Ga6NP4As (R3) was studied in GGA-PBEsol, where its enthalpy of formation equals -0.33 eV/atom.
Au2Cu2Sn (P4/mbm) was studied in r²SCAN, where its enthalpy of formation equals 0.01 eV/atom.
Within r²SCAN, Na2Li3RuO4 (C2) is found to have an enthalpy of formation of -1.67 eV/atom.
Zr3TaSi2 (Fmm2) was studied in HSE (remark: doubtful: it includes the strain energy of another functional's geometry), where its enthalpy of formation equals -0.82 eV/atom.
GaAl3As2PBi (Cm) was studied in GGA-PBEsol, where its enthalpy of formation equals -0.25 eV/atom.
Within HSE, BaSr2Cu3As3 (R32) is found to have an enthalpy of formation of -0.91 eV/atom.
TiAl2 (P63/mmc) was studied in r²SCAN+rVV10, where its enthalpy of formation equals -0.40 eV/atom.
Within HSE, Ca4Ag4BiSb3 (Pm) is found to have an enthalpy of formation of -0.76 eV/atom.
Within HSE, La2ScAlO6 (R-3) is found to have an enthalpy of formation of -3.60 eV/atom.
Within GGA-PBEsol, Ga3Al2N2P3 (Cm) is found to have an enthalpy of formation of -0.49 eV/atom.
CaMg2CdTe3Se (Immm) was studied in rMS-RPBEl, where its enthalpy of formation equals -0.94 eV/atom.
La2InGaO6 (P21/c) was studied in BLYP (remark: doubtful: it includes the strain energy of another functional's geometry), where its enthalpy of formation equals -2.59 eV/atom.
Within mBEEF, a freestanding sheet of Te2As2S (P-1) (1 ML) (remark: doubtful: it includes the strain energy of another functional's geometry) is found to have an enthalpy of formation of -0.01 eV/atom.
A freestanding sheet of Bi2SSeI2 (Pm) (1 ML) was studied in rVV10, where its enthalpy of formation equals -0.53 eV/atom.
Within HSE, Ag3Cu4 (I4/mmm) (remark: doubtful: it includes the strain energy of another functional's geometry) is found to have an enthalpy of formation of 0.05 eV/atom.
In2Au4BiSb (Amm2) was studied in r²SCAN, where its enthalpy of formation equals -0.11 eV/atom.